Formula	Case	Method	Remark	Result
a-GaZnO (Ga:Zn = 1:2)	O atom (neighbours Ga at 1.87 Å (which has 4 O), Zn at 1.95 Å (4 O), Zn at 2.01 Å (4 O), Zn at 2.05 Å (4 O)), quenched structure 1, no defects, broadening of 1 eV, energy axis shifted so the ZnO peak matches experiment	r2SCAN with a full core hole	not checked against measurements; a learned potential made the glass	σ_peak (O K-edge absorption, 1st of 2 peaks) 1.22 Mb; maximum cross-section σ_max of O K-edge absorption peak 2 of 2 0.40 Mb
In₂O₃ in the amorphous phase	O atom (bonded to 3 In; 3.95 Å from the defect) at an O vacancy (charge +2; the missing O was bonded to 3 In; nearest metals In at 2.3 Å, In at 2.4 Å, In at 3.3 Å, In at 3.4 Å and In at 4.0 Å)	DFT-r2SCAN	such values missed their lab check; a learned potential made the glass; includes a lasting rearrangement of the glass	¹⁷O quadrupolar coupling constant C_Q 5.46 MHz; η_Q 0.43